Calculated properties

Within r2SCAN, an O atom (bonded to 1 Ga and 3 Zn; 3.81 Å from the defect) at interstitial H (charge -1; as H on metal; nearest metals Zn at 1.8 Å, Ga at 1.8 Å, Zn at 2.2 Å, Zn at 2.5 Å and Zn at 2.7 Å) in a-InGaZnO (In:Ga:Zn = 1:1:4) (remark: not checked against measurements; a learned potential made the glass; usually not the lowest form at this charge; without the cell's charged background, about 0.2 eV higher per unit of positive charge; with the core hole its sign may differ) is found to have an initial-state O 1s core-level shift (CLS) from the mean O binding energy in the defect-free film of 0.13 eV and a ΔEB(O 1s, initial state) with respect to the same site in the defect-free cell of -0.19 eV.

Within transition-state theory on PBEsol, Mn/Rh(111) (single adatom) (remark: the same calculation in r2SCAN+rVV10 missed its lab check on barriers; only a scale, as the barrier is under 3 kT) is found to have a rate constant k_hop(400 °C) per path, easiest direction of 2e+11 s⁻¹.

gaseous CHFBr2 (name: dibromofluoromethane) was studied in binary-encounter-Bethe (BEB) theory on G0W0 levels//ωB97X-D3(BJ) (remark: not checked against measurements), where its electron-impact ionisation rate coefficient for Maxwellian electrons at kT = 2 eV equals 2.6e-16 m³/s, its electron-impact ionisation rate coefficient for Maxwellian electrons at kT = 3 eV equals 2.3e-15 m³/s, its electron-impact ionisation rate coefficient for Maxwellian electrons at kT = 5 eV equals 1.6e-14 m³/s and its electron-impact ionisation rate coefficient for Maxwellian electrons at kT = 10 eV equals 8e-14 m³/s.

Mo thermal ALD on Mo(321) (precursor: Mo(C6H5C2H5)2, reactant: O3) (doses: 10 Pa for 2 s then 100 Pa for 10 s, with 5 s purges, PhEt: ethylbenzene) was studied in a mean-field microkinetic model on optB88-vdW//rev-vdW-DF2 (worse than guessing on published processes) (remark: this model missed its lab check; the growth of metal is probably false, as such processes give oxides; every site acts as a step edge in the model; the precursor already loosens a ligand as it lands; the model has no sink for the precursor's carbon, so any that stays limits growth; saturation is unsure, as dense layers rebuild the surface; unlimited, CVD-like growth from an endless supply of gas, with solid MoC favoured; the precursor alone deposits more if its residues can form a compound), where its net Mo gain per ALD cycle at a substrate temperature of 400 °C equals 460 atoms/nm².

One impact of a neutral 50 eV Ar atom on a-Al2O3 with F (reconstructed) (normal incidence, aimed 0.1 Å from the highest atom (F), path passing 0.07 Å from F 1.3 Å above the top and 0.98 Å from Al at the top, slab at 0 K) was studied in r²SCAN molecular dynamics (remark: one trajectory, not a mean; a learned potential made the glass), where its max. Ar depth relative to the highest host atom (positive below, negative above) equals 0.85 Å, its minimum projectile–Al separation during the impact equals 2.41 Å, its minimum projectile–F separation during the impact equals 1.30 Å, its minimum projectile–O separation during the impact equals 2.31 Å, its largest kinetic energy acquired by a recoiling Al atom of the target equals 5.94 eV and its largest kinetic energy acquired by a recoiling O atom of the target equals 3.30 eV.

An O atom (bonded to 2 In and 2 Zn; 3.55 Å from the defect) at interstitial H (charge -1; as a hydroxyl; nearest metals Zn at 2.5 Å, In at 2.8 Å, Zn at 2.9 Å, Zn at 3.1 Å and In at 3.1 Å) in amorphous In-Zn oxide (In:Zn = 1:2) was studied in HSE06 on r²SCAN geometries (remark: such values missed their lab check; a learned potential made the glass; it may ionize in a larger cell; metals trap two of the electrons, and in HSE06 such forms are almost never as stable as charge +1), where its ¹⁷O NMR quadrupolar coupling parameter C_Q equals -2.55 MHz.

In on the Si site near the a-SiO2/a-InGaZnO4 heterointerface (interface model 2) (0.3 Å into the amorphous SiO2 from interface 1, at a site bonded to 4 O, Fermi level at the VBM of amorphous InGaZnO4, against tetragonal In and Si) was studied in HISS (remark: one site in one model; a hybrid's energy for a metal is a doubtful reference; not checked against measurements), where its E_form(q = 0) equals 6.77 eV and its E_form(q = -1) equals 7.99 eV.

Within r²SCAN ΔSCF, an O atom (neighbours Zn at 1.95 Å (which has 4 O), In at 2.10 Å (5 O), In at 2.20 Å (5 O), In at 2.37 Å (6 O); 1.8 Å from the defect) at an O vacancy (charge +2; the missing O was bonded to 2 In and 2 Zn; nearest metals Zn at 1.8 Å, Zn at 2.0 Å, In at 2.4 Å, In at 2.4 Å and Ga at 3.1 Å) in amorphous In-Ga-Zn oxide (In:Ga:Zn = 5:1:3) (remark: not checked against measurements; a learned potential made the glass; includes a lasting rearrangement of the glass; without the cell's charged background, about 0.2 eV higher per unit of positive charge) is found to have an O 1s chemical shift in binding energy, referenced to the average of all O sites in the defect-free film of 0.17 eV.

AlCl3 adsorbed on Al-terminated RuAl(100) precovered with 13.0 F per nm² (1.07 nm² cell) was studied in r²SCAN+rVV10//rev-vdW-DF2 (remark: the same calculation in rev-vdW-DF2 missed its lab check on clean surfaces; the surface itself rearranges; the layer rearranges into a higher form than its reference, and a lower one may exist), where its adsorption energy E_ads (negative = bound) equals -1.76 eV.

Within CCSD(T) with measured sublimation enthalpies and rev-vdW-DF2's formation energy of the solid, the gas-to-solid reaction forming one WSi2(s) from W(CH3)6(g) and 2 SiH3N(CH3)2(g), with 2 CH3NCH2(g), 4 H2(g) and 6 CH3(g) as by-products is found to have a reaction enthalpy at 298 K of 7.46 eV.

An O atom (neighbours Ga at 1.89 Å (which has 4 O), Ga at 1.90 Å (4 O), Ga at 2.02 Å (5 O), Ga at 2.05 Å (5 O); 3.69 Å from the defect) at an O vacancy (charge +2; the missing O was bonded to 3 Ga; nearest metals Ga at 1.8 Å, Ga at 1.9 Å, Ga at 2.6 Å, Ga at 3.2 Å and Ga at 3.3 Å) in a-Ga-Zn-O (cation ratio Ga:Zn = 5:1) was studied in r2SCAN (remark: such values missed their lab check; a learned potential made the glass; includes a lasting rearrangement of the glass), where its ¹⁷O NMR quadrupolar coupling parameter C_Q equals -3.11 MHz and its electric field gradient asymmetry parameter equals 0.57.

The Y(Ca)-H(i) complex in α-CaF2 (net charge 0 e) was studied in r2SCAN, where its average Bader charge of 4 F atoms 2.0 Å from the defect center equals -0.84 e, its average Bader charge of 2 Ca atoms 3.0 Å from the defect center equals 1.69 e, its average Bader charge of 4 F atoms 3.2 Å from the defect center equals -0.84 e and its average Bader charge of 4 F atoms 3.4 Å from the defect center equals -0.84 e.

Within DD-RSH-CAM, the Sn(Te) defect in BiSbTe3 (P2/m) (ordered alloy, site 2n, 1 × Sb + 2 × Bi at ⟨d⟩ = 3.04 Å) (remark: an unsure finite-size correction; spin-orbit coupling matters here, and is left out; this method missed its lab check) is found to have a trap level Et − Ev (0/−2) of 0.09 eV and a trap depth Ec − Et (0/−2) of 0.38 eV.

the gas-phase dissociative ionization e⁻ + ZnMe(SMe) → ZnMe + SMe⁺ (rearranged) + 2 e⁻ was studied in ωB97M-V//ωB97X-D3(BJ) (remark: not checked against measurements), where its thermochemical threshold at 0 K equals 11.25 eV.

near-interface oxygen vacancy in a-Al2O3/a-SiO2 (6.1 Å into the amorphous SiO2 from interface 1, total charge 0, reaction: among the atoms of Si-Si + H2O, a step that breaks O-H and forms Si-H) was studied in r2SCAN (remark: one path at one site in one model; a more direct path may be much lower; may include a change elsewhere in the stack; the start is hardly a minimum; the top is that of the reactants' approach, before the bond breaks; the bond breaks after this top; not checked against measurements), where its ETS − EIS equals 0.02 eV.

gaseous SiMe2(tBu) (name: (tert-butyl)dimethylsilicon) was studied in binary-encounter-Bethe (BEB) theory on G0W0 levels//ωB97X-D3(BJ) (remark: not checked against measurements), where its incident electron energy at maximum ionization cross section equals 68 eV.